DFT (PBEsol) predicts that ordered BeCd0.5Zn0.5Te2 (space group No. 82) has a formation energy from the elements of -0.4 eV per atom.
mBEEF predicts that CaBi2S4 (space group No. 166) (remark: doubtful: it includes the strain energy of another functional's geometry) has a formation energy from the elements of -0.9 eV per atom.
TM predicts that FeAg2Cu (space group No. 123) has a formation energy from the elements of 0.3 eV per atom.
r²SCAN+SOC gives GeSi3C3Sn (space group No. 160) a formation energy from the elements of 0.3 eV per atom.